Computed values

Crystal & System & Theory & Remark & Result \\
\hline
amorphous HfOF2 & ligand transfer F* + SiCl4 → Cl* + SiFCl3, which hands Cl to a top Hf atom (originally bonded to 6 F), 1.39 nm² cell & transition-state theory on r2SCAN+rVV10 & this method missed its lab check on barriers; a higher saddle may lie on the way; one site of one small amorphous model & log10 of the rate of crossing the barrier in s⁻¹ (from the gas at 1 Torr, per free site, 150 °C) -4.6; log10 of the rate of crossing the barrier in s⁻¹ (from the gas at 1 Torr, per free site, 250 °C) -3.6; log10 of the rate of crossing the barrier in s⁻¹ (from the gas at 1 Torr, per free site, 350 °C) -2.8; log10 of the rate constant of crossing the barrier in s⁻¹ (from the adsorbed state, 150 °C) -0.9; log10 of the rate constant of crossing the barrier in s⁻¹ (from the adsorbed state, 250 °C) 1.6; log10 of the rate constant of crossing the barrier in s⁻¹ (from the adsorbed state, 350 °C) 3.2 \\
α-cristobalite SiO$_2$(101) terminated by 4.9 non-geminal single silanol groups per nm² & reaction O-AlMe2* + H2O → O-AlMe(OH)* + CH4 (co-reactant's ligand exchange; following O-H* + AlMe3 → O-AlMe2* + CH4; the grafted Al is bonded to one O and one OH of the surface), 1.63 nm² cell & transition-state theory on RPBE//r2SCAN+rVV10 & r2SCAN+rVV10 missed its lab check on barriers & log10 of the rate of crossing the barrier in s⁻¹ (from the gas at 1 Torr, per free site, 200 °C) 0.8; log10 of the rate of crossing the barrier in s⁻¹ (from the gas at 1 Torr, per free site, 300 °C) 1.0; log10 of the rate of crossing the barrier in s⁻¹ (from the gas at 1 Torr, per free site, 400 °C) 1.1; log10 of the rate constant of crossing the barrier in s⁻¹ (from the adsorbed state, 100 °C) 1.4; log10 of the rate constant of crossing the barrier in s⁻¹ (from the adsorbed state, 200 °C) 3.5; log10 of the rate constant of crossing the barrier in s⁻¹ (from the adsorbed state, 300 °C) 4.9 \\
Si(111), with one H on each top Si atom & etch step (*Si)2SiCl2 + HCl(g) → (*Si)SiCl3 + *SiH (HCl breaking the Si-Si back bond; once the site has reacted with 1 HCl), 1.15 nm² cell & transition-state theory on ωB97M-V//r2SCAN+rVV10 with a CCSD(T) cluster correction & r2SCAN+rVV10 missed its lab check on barriers & log10 of the rate of crossing the barrier in s⁻¹ (from the gas at 1 Torr, per free site, 25 °C) -28.3; log10 of the rate of crossing the barrier in s⁻¹ (from the gas at 1 Torr, per free site, 250 °C) -15.0; log10 of the rate of crossing the barrier in s⁻¹ (from the gas at 1 Torr, per free site, 600 °C) -7.7; log10 of the rate constant of crossing the barrier in s⁻¹ (from the adsorbed state, 25 °C) -21.8; log10 of the rate constant of crossing the barrier in s⁻¹ (from the adsorbed state, 250 °C) -7.4 \\
AlN(10$\bar{1}$0) surface with every top-layer Al capped by one NH$_2$ and every top-layer N capped by one H & reaction N-H* + WF6 → N-WF5* + HF (first ligand exchange), 0.93 nm² cell & transition-state theory on rev-vdW-DF2//r2SCAN+rVV10 & r2SCAN+rVV10 missed its lab check on barriers; other bonds change too & log10 of the rate of crossing the barrier in s⁻¹ (from the gas at 1 Torr, per free site, 200 °C) 4.0; log10 of the rate of crossing the barrier in s⁻¹ (from the gas at 1 Torr, per free site, 300 °C) 3.4; log10 of the rate of crossing the barrier in s⁻¹ (from the gas at 1 Torr, per free site, 400 °C) 3.0; log10 of the rate constant of crossing the barrier in s⁻¹ (from the adsorbed state, 100 °C) 4.2; log10 of the rate constant of crossing the barrier in s⁻¹ (from the adsorbed state, 200 °C) 6.2; log10 of the rate constant of crossing the barrier in s⁻¹ (from the adsorbed state, 300 °C) 7.4 \\
Si$_{0.75}$Ge$_{0.25}$ (001) 2x1, clean, fully strained to Si, in-plane strain −1.0% & reaction SiH3CH3(g) → SiH2CH3* + H* (dissociative adsorption; SiH2CH3 goes to the Ge atom and H to the Si atom) at the two atoms of one dimer (bare Si and bare Ge), 2.36 nm² cell & transition-state theory on HSE06-D3(BJ)//r2SCAN+rVV10 & r2SCAN+rVV10 missed its lab check on barriers; one random arrangement of the alloy & log10 of the rate of crossing the barrier in s⁻¹ (from the gas at 1 Torr, per free site, 400 °C) 3.2; log10 of the rate of crossing the barrier in s⁻¹ (from the gas at 1 Torr, per free site, 600 °C) 3.0; log10 of the rate of crossing the barrier in s⁻¹ (from the gas at 1 Torr, per free site, 800 °C) 2.9; log10 of the rate of crossing the barrier in s⁻¹ (from the gas at 1 Torr, per free site, 1000 °C) 2.9; log10 of the rate constant of crossing the barrier in s⁻¹ (from the adsorbed state, 400 °C) 8.5; log10 of the rate constant of crossing the barrier in s⁻¹ (from the adsorbed state, 600 °C) 9.4 \\
clean ($\bar{1}$11)-oriented slab of monoclinic HfO$_2$ & etch step CF3I(g) → CF3 (on 1 Hf and 1 O) + I (on 2 Hf) (CF3I breaking its C-I bond), 1.31 nm² cell & transition-state theory on ωB97M-V//r2SCAN+rVV10 & not checked against measurements & log10 of the rate of crossing the barrier in s⁻¹ (from the gas at 1 Torr, per free site, 25 °C) -25.0; log10 of the rate of crossing the barrier in s⁻¹ (from the gas at 1 Torr, per free site, 250 °C) -13.8; log10 of the rate of crossing the barrier in s⁻¹ (from the gas at 1 Torr, per free site, 600 °C) -7.6; log10 of the rate constant of crossing the barrier in s⁻¹ (from the adsorbed state, 25 °C) -24.7; log10 of the rate constant of crossing the barrier in s⁻¹ (from the adsorbed state, 250 °C) -8.6; log10 of the rate constant of crossing the barrier in s⁻¹ (from the adsorbed state, 600 °C) 0.0 \\
Si0.5Ge0.5(100)-(2×1), with one H on each dimer atom & etch step (*Ge)2(*GeH)SiF + HF(g) → (*Ge)2SiF2 + *GeH2 (HF breaking the Si-Ge dimer bond), at a site where one Si atom starts bonded to F at 1.61, Ge at 2.38, Ge at 2.39, Ge at 2.45 Å, 1.22 nm² cell & transition-state theory on HSE06-D3(BJ)//r2SCAN+rVV10 & r2SCAN+rVV10 missed its lab check on barriers; one random arrangement of the alloy & log10 of the rate of crossing the barrier in s⁻¹ (from the gas at 1 Torr, per free site, 25 °C) -15.9; log10 of the rate of crossing the barrier in s⁻¹ (from the gas at 1 Torr, per free site, 250 °C) -7.7; log10 of the rate of crossing the barrier in s⁻¹ (from the gas at 1 Torr, per free site, 600 °C) -3.2; log10 of the rate constant of crossing the barrier in s⁻¹ (from the adsorbed state, 25 °C) -10.4; log10 of the rate constant of crossing the barrier in s⁻¹ (from the adsorbed state, 250 °C) -0.7 \\
clean Si(001) 2×1 & reaction SiH4(g) → SiH3* + H* (dissociative adsorption; SiH3 goes to the P atom and H to the Si atom) at the two atoms of one dimer (bare Si and bare P), 2.36 nm² cell & transition-state theory on r2SCAN+rVV10 & this method missed its lab check on barriers & log10 of the rate of crossing the barrier in s⁻¹ (from the gas at 1 Torr, per free site, 400 °C) 1.4; log10 of the rate of crossing the barrier in s⁻¹ (from the gas at 1 Torr, per free site, 600 °C) 1.8; log10 of the rate of crossing the barrier in s⁻¹ (from the gas at 1 Torr, per free site, 800 °C) 2.1; log10 of the rate of crossing the barrier in s⁻¹ (from the gas at 1 Torr, per free site, 1000 °C) 2.3 \\